Calculated properties

Compound  Symmetry  System  Method  Result  measured
tetragonal Ba$_{10}$Bi$_4$O$_3$  I4/mmm  -  r2SCAN meta-GGA  unit cell dimension a 5.409 Å; lattice parameter c 40.09 Å  -
rhombohedral La$_6$Al$_7$  R-3m  $\mathrm{Gd_{La}}$ defect (16-fold site), 1-in-12 replacement  DFT (PBEsol)  unit cell dimension a 5.774 Å; lattice parameter c 32.48 Å; mean distance between the dopant and its 16 nearest neighbours 3.357 Å; relative change in volume per atom -0.971 %  -
tetragonal Ti$_2$W$_2$N$_3$  I4/mmm  $\mathrm{P_{N}}$ defect (next to 4 Ti and 2 W), 1-in-15 replacement  r2SCAN meta-GGA  unit cell dimension a 4.279 Å; lattice parameter c 8.422 Å; mean distance between the dopant and its 6 nearest neighbours 2.286 Å; relative change in volume per atom 3.233 %  -
Ba2PtCu  R3m  K substituting for Ba (site 1 of 2), 1 in 14  r2SCAN meta-GGA  unit cell dimension a 4.484 Å; lattice parameter c 25.42 Å; mean distance between the dopant and its 6 nearest neighbours 3.409 Å; relative change in volume per atom -0.130 %  -
AlB2-type MnB$_2$  -  $\mathrm{In_{Mn}}$ defect, 1-in-8 replacement  r2SCAN meta-GGA  unit cell dimension a 3.033 Å; lattice parameter c 3.231 Å; mean distance between the dopant and its 12 nearest neighbours 2.448 Å; relative change in volume per atom 8.530 %  -
orthorhombic MgCu$_2$SiSe$_4$  Pmn2$_1$  $\mathrm{Ca_{Mg}}$ defect, 1-in-8 replacement  HSE06 hybrid DFT  unit cell dimension a 8.055 Å; b 6.834 Å; lattice parameter c 6.539 Å; mean distance between the dopant and its 4 nearest neighbours 2.822 Å; relative change in volume per atom 0.894 %  -
cubic Ti$_2$MoCo  Fm-3m  $\mathrm{Sc_{Ti}}$ defect, 1-in-16 replacement  r2SCAN meta-GGA  unit cell dimension a 6.113 Å; mean distance between the dopant and its 8 nearest neighbours 2.697 Å; relative change in volume per atom 0.933 %  -
monoclinic Sn$_3$Ge$_4$Se$_2$Te$_5$  Cm  $\mathrm{Ga_{Sn}}$ defect (site 2 of 3), 1-in-9 replacement  DFT (PBEsol)  unit cell dimension a 7.230 Å; b 4.188 Å; lattice parameter c 24.64 Å; mean distance between the dopant and its 6 nearest neighbours 3.030 Å; relative change in volume per atom -0.968 %  -
orthorhombic La$_2$ZrO$_5$  Cmcm  -  r2SCAN meta-GGA  unit cell dimension a 4.217 Å; b 12.03 Å; lattice parameter c 11.20 Å  -
tetragonal BaTi$_2$Nb$_2$O$_6$  P4/mmm  -  r2SCAN meta-GGA  unit cell dimension a 4.106 Å; lattice parameter c 8.195 Å  -
PbMn$_2$Br$_6$  -  $\mathrm{I_{Br}}$ defect (next to 3 Mn) in a sheet, 1-in-18 replacement  r2SCAN meta-GGA  unit cell dimension a 4.020 Å; b 21.51 Å; separation of the outermost nuclei along the surface normal 3.483 Å; mean distance between the dopant and its 3 nearest neighbours 2.902 Å; relative change in area per atom 0.841 %  -
monoclinic MgCdHgS$_3$  Cm  $\mathrm{Zn_{Hg}}$ defect (site 2 of 2), 1-in-4 replacement  r2SCAN meta-GGA  unit cell dimension a 21.20 Å; b 4.095 Å; lattice parameter c 6.665 Å; mean distance between the dopant and its 4 nearest neighbours 2.371 Å; relative change in volume per atom -2.294 %  -
tetragonal OsK₂RbO₄  I-4m2  -  r2SCAN meta-GGA  unit cell dimension a 6.364 Å; lattice parameter c 7.305 Å; mass density 4.690 g/cm3; mean nearest-neighbor separation 2.212 Å; minimum distance between any two atoms 1.835 Å  -
tetragonal Cs$_2$SrMgBi$_2$  P-4m2  -  r2SCAN meta-GGA  unit cell dimension a 5.404 Å; lattice parameter c 9.139 Å  -
wolframite-type ScNbO$_4$  -  $\mathrm{Hf_{Sc}}$ defect, 1-in-4 replacement  r2SCAN meta-GGA  unit cell dimension a 4.841 Å; b 5.691 Å; lattice parameter c 5.106 Å; mean distance between the dopant and its 6 nearest neighbours 2.093 Å; relative change in volume per atom 0.710 %  -
tetragonal CoTe  P4/nmm  -  r²SCAN+rVV10  unit cell dimension a 3.709 Å; lattice parameter c 6.037 Å; mass density 7.460 g/cm3; mean nearest-neighbor separation 2.454 Å; mean layer spacing 6.037 Å  CoTe (B8, P63/mmc): density = 8.77 g/cm³
Ti2Ag  I4/mmm  Bi substituting for Ag, 1 in 9  r2SCAN meta-GGA  unit cell dimension a 2.923 Å; lattice parameter c 12.24 Å; mean distance between the dopant and its 12 nearest neighbours 2.983 Å; relative change in volume per atom 2.005 %  -
trigonal Zn$_6$S$_5$Se  P31m  -  r2SCAN meta-GGA  unit cell dimension a 6.647 Å; lattice parameter c 6.298 Å  -
orthorhombic Ga$_8$P$_3$As$_3$Sb$_2$  Amm2  -  r2SCAN meta-GGA  unit cell dimension a 4.033 Å; b 8.068 Å; lattice parameter c 22.79 Å  -
tetragonal GaAl$_3$Sb$_4$  I-42m  -  r2SCAN meta-GGA  unit cell dimension a 6.167 Å; lattice parameter c 12.33 Å  -
cubic Sc$_6$Si$_2$C  Fm-3m  -  r2SCAN meta-GGA  unit cell dimension a 8.761 Å  -
tetragonal Sr$_2$Pt$_4$NiGe$_3$  P-4m2  -  r2SCAN meta-GGA  unit cell dimension a 4.361 Å; lattice parameter c 10.07 Å  -
rhombohedral BaBi$_2$Al$_2$O$_7$  R32  $\mathrm{As_{Bi}}$ defect, 1-in-8 replacement  HSE06 hybrid DFT  unit cell dimension a 5.492 Å; lattice parameter c 24.28 Å; mean distance between the dopant and its 3 nearest neighbours 1.770 Å; relative change in volume per atom -1.144 %  -
monoclinic Pd$_8$Sn$_3$  C2/m  -  r2SCAN meta-GGA  unit cell dimension a 8.613 Å; b 4.042 Å; lattice parameter c 10.76 Å; mass density 11.22 g/cm3; mean nearest-neighbor separation 2.746 Å; conventional unit cell angle β 107.5 deg  -